| Formula | Symmetry | Case | Functional | Calculated E$_{gap}$ [eV] |
|---|---|---|---|---|
| NiMn$_{2}$O$_{8}$ | P$\bar{3}$ | nanosheet, 3L | HISS | 2.32 |